- the gas-phase dissociative electron attachment e⁻ + TiCp(NMe2) → TiCp⁻ + NMe2: PBE0-D3(BJ)//ωB97X-D3(BJ) (remark: not checked against measurements; a ground state's spin is unsure) 0 K thermochemical threshold energy 3.24 eV